compound; space group; case; method; remark; result
C; -; sheet, +1% uniaxial strain in its plane, at right angles to a shortest lattice vector; CHGNet 0.3.0 (machine-learned potential); without LO-TO splitting; highest optical phonon frequency at Γ 1179 cm-1
ordered Sn₀.₁₂₅Ge₀.₆₂₅Si₀.₂₅; No. 156; -; GFN1-xTB (tight binding); -; density of states within about 0.2 eV of the Fermi energy 0.103 states/eV per atom
TiLuSc₂O₆; No. 155; -; DFT (PBE); -; "theoretical density 5.477 g/cm³; mean nearest-neighbour (NN) spacing 2.013 Å; length of lattice vector a 5.560 Å; c 13.89 Å; avg. NN distance at the Lu site (3 neighbors) 2.099 Å"
Pb₂AlTaO₆; No. 123; -; DFT-LDA; -; average volume per atom 11.8 Å^3/atom
CoPt2Ni; P3m1; +1.5% biaxial strain in the (0001) plane; WC; -; net spin moment 0.82 μB/atom
GaBP₂; No. 187; -; PBE0@PBE; doubtful: the step to a band edge, which was taken from another method's bands, may not hold here; calculated band gap 1.19 eV
AgNaSe; Pnma; -; PET-OMat-S (machine-learned potential); without LO-TO splitting; highest optical phonon frequency at Γ 174 cm-1
ScAlP₂; No. 156; with the lattice vectors of GaAlP₂; DFT (PBEsol); -; direction-averaged hole mass mh (harmonic mean) 1.951 m₀
LaMnZn₂; No. 123; -2.25% biaxial strain in (001), no Poisson relaxation; DFT (PBE); -; net spin moment 0.80 μB/atom
Cd₄SnS₆; No. 9; -; PET-OMat-S+D3(BJ) (machine-learned potential); -; K0 37 GPa
In₇AlP₆Sb₂; No. 6; -; hybrid DFT (HSE06); -; calculated band gap 0.38 eV
Ti₂PdZn; No. 123; +2% biaxial strain in (001), no Poisson relaxation; DFT (PBEsol); -; softest optical mode frequency at q = 0 (negative if unstable) 114.9 cm-1